Simulation summary

NiAuSn6(11-20) surface (R-3, rhombohedral), 12.7 Å thin film by HSE -> calculated bandgap energy 0.00 eV
CaZnO2 (Pnma, orthorhombic) by HSE -> calculated bandgap energy 3.69 eV
MgRh2Si(110) surface (Fm-3m, cubic), 8.4 Å thin film by HSE -> calculated bandgap energy 0.00 eV
Bi2SO6(001) surface (C2/c, monoclinic), 7.8 Å thin film by HSE -> calculated bandgap energy 4.77 eV
Mg6Pd5Sn (Immm, orthorhombic) by HISS -> calculated bandgap energy 0.00 eV
NbFe4B2 (Cmmm, orthorhombic) by HSE12s -> calculated bandgap energy 0.00 eV
ScHf4Zn5(110) surface (P4/mmm, tetragonal), 4.6 Å thin film by HSE -> calculated bandgap energy 0.00 eV
Tl2RuCl2Br4 (C2/m) by HISS -> calculated bandgap energy 1.82 eV
Sb6Se2Te7 (Cm, monoclinic) by HSE06+D3 -> calculated bandgap energy 0.39 eV
SrCa5Mg4 (P4/mmm) by HSE -> calculated bandgap energy 0.00 eV
HgSbAs (R3m), (11-20) surface, 7.8 Å film by HSE -> calculated bandgap energy 1.21 eV
Fe2CoNi3(100) surface (Cmmm, orthorhombic), 5.2 Å thin film by r²SCAN -> calculated bandgap energy 0.00 eV